Calculated properties

Hf2ZrTiS8 (Pm), sheet, 1 layer
functional: r2SCAN+D3(BJ)
IP: 6.57 eV

(10-10) hexagonal Na3Sr3Sb2Bi surface (P-62m), 14.2 Å film
functional: r2SCAN+D4
IP: 2.88 eV